Calculated properties

[r²SCAN+rVV10] amorphous WO3 with 4.1 OH per nm² (a model of tungsten's native oxide), reaction Hf(MeCp)2Me2 → Hf(MeCp)2Me* + Me* (Hf(MeCp)2Me2 = dimethylbis(methylcyclopentadienyl)hafnium), 1.46 nm² cell (remark: one patch of a glass that a learned potential made): Hf–O separation at the saddle point for the bond that forms = 2.21 Å, C–W separation at the saddle point for the bond that forms = 2.76 Å, Hf–C separation at the saddle point for the bond that breaks = 2.42 Å, lower bound on the magnitude of the imaginary vibrational frequency at the transition state = 146 cm⁻¹
[ωB97M(2)//PBE0-D3(BJ)] gas-phase reaction MoBr4 → MoBr3 + Br: bond dissociation enthalpy at 298 K = 282.0 kJ/mol
[RPBE] interstitial O at the asymmetric 52.2° grain boundary (3 -4 0)/(2 -11 10) (Σ75) in fcc Ir, site ranked 2 of 132 from the most stable by a learned potential, 0.9 solute atoms per nm² (remark: not checked against measurements): ΔE_seg (reference: solute at its most stable site in bulk Ir, negative = favourable) = -1.81 eV
[r²SCAN+rVV10] hexagonal CdSe, P substituting for Cd: N_unpaired (q = +3) = 0.0, N_unpaired (q = +2) = 1, N_unpaired (q = +1) = 0.0, N_unpaired (q = 0) = 1, on-site magnetic moment of P in the +2 charge state, integrated over the PAW sphere = 0.12 μB, on-site magnetic moment of P in the 0 charge state, integrated over the PAW sphere = 0.32 μB
[transition-state theory on rev-vdW-DF2//r²SCAN+rVV10] bare (0001) face of ruthenium, reaction Hf(OtBu)4 → C16H35HfO4* + H* (by C-H scission; Hf(OtBu)4 = tetrakis(tert-butoxo)hafnium) at a full inhibitor layer of butanal (bound by butanal → C4H7O* + ½ H2; 3.8 per nm²), 1.57 nm² supercell, gas pressure 10 Pa (remark: not checked against measurements; the inhibitors move aside, over an unknown barrier; with estimated vibrations): Arrhenius parameter E_a for the rate constant from the adsorbed state at 250 °C = 1.63 eV, log10 of the first-order rate constant for reaction of the adsorbed species, in s⁻¹, at 250 °C = -4.4, lg(k_rev/s⁻¹), T = 250 °C = 12.3, log10 of the reactive sticking coefficient at 250 °C = -17.6
[r²SCAN+rVV10] polar Pca2₁ HfO₂ with cation-site Gd and anion-site F fractions of 3.12% and 1.56% respectively, unstressed, disorder represented by a single Hf₃₁GdO₆₃F quasirandom cell (remark: not checked against measurements): a = 5.242 Å, b lattice parameter = 5.031 Å, c-axis lattice parameter = 5.059 Å
[r²SCAN+rVV10//rev-vdW-DF2] reaction Co(tmeda)Cl2(g) + 2 SiH3CH3(g) → CoSi2(s) + tmeda(g) + C2H4(g) + 3 H2(g) + 2 HCl(g), tmeda: tetramethylethylenediamine (remark: this method missed its lab check, putting depositions too far uphill): electronic contribution to the reaction energy = 1.95 eV, reaction free energy at 200 °C with each gas at 1 bar = -0.59 eV, reaction free energy at 300 °C with each gas at 1 bar = -1.04 eV, reaction free energy at 400 °C with each gas at 1 bar = -1.49 eV
[DFT (LDA)] polar orthorhombic (Pca21) HfO2 with Tb on 12.5% of the cation sites and compensating vacancies on 3.12% of the O sites, stress-free, one quasi-random Hf28Tb4O62 cell, single domain, axis 1 the long one and 3 along the polarization as counted from fluorite (remark: not checked against measurements): elastic constant C44 = 76 GPa, elastic constant C55 = 65 GPa, elastic constant C66 = 105 GPa